Simulation summary

At the r²SCAN level, a Ba₂LaGaTe₃Se₂(010) slab (Ima2) shows an ionization potential of 4.62 eV.
According to r²SCAN, a CaBi₄Nb₂O₁₁Te(100) slab (Pmc2₁) has an ionization potential of 5.43 eV.
According to r2SCAN+rVV10, an ordered Cs₂Te₁.₅S₁.₅(10-1) slab (P2₁) has an ionization potential of 3.97 eV.
At the r2SCAN+U level, the (101) facet of cesium nickel oxide Cs₂NiO₄ (Pnma) (treated as non-magnetic) shows an ionization potential of 4.65 eV.
According to r²SCAN, the (102) surface of CdIn2SiP4 (I-42m) has an ionization potential of 5.56 eV.
At the r2SCAN+rVV10 level, a ZnBeTeSe(11-20) slab (R3m) shows an ionization potential of 5.73 eV.
At the r2SCAN+rVV10 level, a Sn₃As₃P(100) slab (I2₁3) shows an ionization potential of 5.04 eV.
At the r2SCAN+rVV10 level, the (010) facet of cesium palladium phosphide Cs₂PdP₂ (Cmcm) shows an ionization potential of 1.58 eV.
At the r2SCAN+rVV10 level, a bcc sulfur hexafluoride(211) slab shows an ionization potential of 10.59 eV.
At the r²SCAN level, the (100) facet of hafnium tantalum oxide HfTa₂O₆ (P4₂/mnm) shows an ionization potential of 4.56 eV.
At the r²SCAN level, the (10-1) facet of gallium zirconium oxide Ga₄Zr₃O₁₂ (C2/m) shows an ionization potential of 7.06 eV.
At the r2SCAN+rVV10 level, the (11-23) surface of RbCu3Se2 (R-3m) shows an ionization potential of 3.43 eV.